Calculated properties

r2SCAN + T-matrix and Boltzmann transport predicts that Au on C's site in C in Fd-3m (neutral, 3 unpaired electrons, 1e20 defects/cm³) (remark: this method missed its lab check; leaves out scattering by the defect's spin or reorientation) has a lattice thermal conductivity at 300 K (free paths limited by boundaries to 20 nm) of 62.7 W/(m K), a lattice thermal conductivity at 300 K (free paths limited by boundaries to 100 nm) of 172 W/(m K) and a lattice thermal conductivity at 300 K (free paths limited by boundaries to 1000 nm) of 325 W/(m K).
r2SCAN + T-matrix and Boltzmann transport predicts that the Al_In defect in cubic InP in F-43m, No. 216 (1 × 10²⁰ neutral defects per cubic centimeter) (remark: this method missed its lab check) has a lattice thermal conductivity at 300 K (with only the defect's mass change) of 35.5 W/(m K) and a lattice thermal conductivity at 300 K (with only the defect's force-constant change) of 49.5 W/(m K).
HSE06 (partly with r2SCAN force constants) + T-matrix and Boltzmann transport gives the Cl_C defect in 4H-SiC in P6₃mc, No. 186 (4H polytype, C(h) site, q = +3, no phonon-carrier scattering, defect concentration 1×10²⁰ cm⁻³, directionally averaged) (remark: the same calculation in r2SCAN missed its lab check on dopants that give free carriers; the defect's scattering is probably a little low; from a small supercell, whose images affect the defect strongly) a lattice thermal conductivity at 300 K (with only the defect's force-constant change) of 280 W/(m K).
PBEsol (partly with r2SCAN force constants) + T-matrix and Boltzmann transport predicts that the Na_In defect in ZnInGaO₄ in R3m, No. 160 (ordered host, defect charge -2, defect density 1E20/cm³, carrier scattering of phonons omitted, direction-averaged) (remark: the same calculation in r2SCAN missed its lab check on dopants that give free carriers; the defect's scattering is probably a little low; the change in the bonds probably reaches beyond the atoms calculated; the real, disordered material conducts heat much less well) has a lattice thermal conductivity at 300 K (free paths limited by boundaries to 20 nm) of 4.88 W/(m K), a lattice thermal conductivity at 300 K (free paths limited by boundaries to 100 nm) of 8.35 W/(m K) and a lattice thermal conductivity at 300 K (free paths limited by boundaries to 1000 nm) of 13.9 W/(m K).
PBEsol (partly with r2SCAN force constants) + T-matrix and Boltzmann transport gives P on Al's site in alpha-Al2O3 in R-3c (charge -2, P relaxed off the site, no free-carrier scattering, 1e20 defects/cm³, averaged over directions) (remark: the same calculation in r2SCAN missed its lab check on dopants that give free carriers; the defect's scattering is probably a little low) a lattice thermal conductivity at 300 K (free paths limited by boundaries to 20 nm) of 9.58 W/(m K), a lattice thermal conductivity at 300 K (free paths limited by boundaries to 100 nm) of 14.5 W/(m K) and a lattice thermal conductivity at 300 K (free paths limited by boundaries to 1000 nm) of 21.1 W/(m K).
PBEsol (partly with r2SCAN force constants) + T-matrix and Boltzmann transport gives Sr on Ga's site in wurtzite GaN in P63mc (charge -1, no free-carrier scattering, 1e20 defects/cm³, averaged over directions) (remark: the same calculation in r2SCAN missed its lab check on dopants that give free carriers; the defect's scattering is probably a little low; from a small supercell, whose images affect the defect strongly) a lattice thermal conductivity at 300 K (free paths limited by boundaries to 20 nm) of 15.9 W/(m K), a lattice thermal conductivity at 300 K (free paths limited by boundaries to 100 nm) of 34.2 W/(m K) and a lattice thermal conductivity at 300 K (free paths limited by boundaries to 1000 nm) of 58.3 W/(m K).
HSE06 (partly with r2SCAN force constants) + T-matrix and Boltzmann transport gives the Cd_Al defect in wurtzite AlN in P6₃mc, No. 186 (charge state -1, free-carrier scattering neglected, defect concentration 1 × 10²⁰ cm⁻³, directionally averaged) (remark: the same calculation in r2SCAN missed its lab check on dopants that give free carriers; from a small supercell, whose images affect the defect strongly) a lattice thermal conductivity at 300 K (with only the defect's mass change) of 144 W/(m K).
HSE06 (partly with r2SCAN force constants) + T-matrix and Boltzmann transport gives In on Ge's site in zinc-blende GeSi in F-43m (ordered model, charge -1, no free-carrier scattering, 1e20 defects/cm³) (remark: the same calculation in r2SCAN missed its lab check on dopants that give free carriers; the real, disordered material conducts heat much less well) a lattice thermal conductivity at 300 K (free paths limited by boundaries to 20 nm) of 8.38 W/(m K), a lattice thermal conductivity at 300 K (free paths limited by boundaries to 100 nm) of 17.9 W/(m K) and a lattice thermal conductivity at 300 K (free paths limited by boundaries to 1000 nm) of 34.4 W/(m K).